DFT results

formula & space group & system & measured & method & EA [eV] \\
\hline
rutile HfO$_{2}$ (0 0 1) & #136 & 8.1 Å film & HfO2 (phase not stated): electron affinity = 2.7 eV & HSEsol & 1.77 \\
Zn$_{2}$Li$_{2}$PAs (11-20) & #160 & 6.2 Å film & - & DFT-LDA & 3.63 \\
NbLiO$_{3}$ (0 0 1) & #15 & 9.8 Å film & NbLiO3 (R3c): electron affinity = 1.5 eV & WC & 3.12 \\
antifluorite K$_{2}$O (1 1 0) & - & 4.5 Å film & - & r2SCAN+D3(BJ)-ATM & 1.06 \\